| crystal | system | functional | remark | result |
|---|---|---|---|---|
| F-terminated amorphous HfO2 (6.7 F nm⁻²) | bis(ethylcyclopentadienyl)ruthenium adsorbed on a full inhibitor layer of aniline (bound by aniline → aniline*; 3.3 per nm²), 1.19 nm² cell | r²SCAN+rVV10 | not checked against measurements; one patch of a glass that a learned potential made; the slab has a lower form | molecular adsorption energy (negative if bound) -0.85 eV |
| TiN(100) (clean surface) | reaction Ru(EtCp)(NC4H4) → C11H12NRu* + H* (by C-H scission, on the surface's metal atoms; Ru(EtCp)(NC4H4) = (ethylcyclopentadienyl)(pyrrolyl)ruthenium), 1.16 nm² cell, gas at 10 Pa | transition-state theory on optB88-vdW//r²SCAN+rVV10 | r2SCAN+rVV10 missed its lab check on sticking probabilities; a lower, reacted state exists; a structure isn't fully relaxed; assumes that the H is carried off | log10 of the net rate per site in s⁻¹, ignoring competing reactions (150 °C) -9.5; log10 of the net rate per site in s⁻¹, ignoring competing reactions (250 °C) -5.1; log10 of the net rate per site in s⁻¹, ignoring competing reactions (350 °C) -2.1; log10 of the net rate per site in s⁻¹, ignoring competing reactions (450 °C) 0.0 |